Within r2SCAN+rVV10, the etch step H2O2(g) → H2O (near the surface, with no covalent bond to it) + O (on the site's neighbour Si and a further C), with the surface's Si-C parted (the first reaction of H2O2 near the C-Si back bond of (*Si)3CH) on 4H-SiC(000-1), with one H on each top C atom (0.98 nm² cell) (remark: a structure isn't fully relaxed; on the hexagonally stacked one of this polytype's two terraces; charges from the smooth valence density) is found to have a Bader charge on the reacting Si in the TS of 2.78 e and a Bader charge on the reacting C in the TS of -2.15 e.
The ligand transfer F* + WCl6 → Cl* + WFCl5, which hands Cl to a top Si atom (originally bonded to 3 O and 1 F) on alpha-cristobalite SiO2 (101) surface bearing 4.9 F per square nanometre (1.63 nm² cell) was studied in r2SCAN+rVV10, where its Bader charge on the reacting Si atom in the transition state equals 3.33 e, its Bader charge on the reacting F atom in the transition state equals -0.84 e, its Bader charge on the reacting W atom in the transition state equals 2.52 e and its Bader charge on the reacting Cl atom in the transition state equals -0.57 e.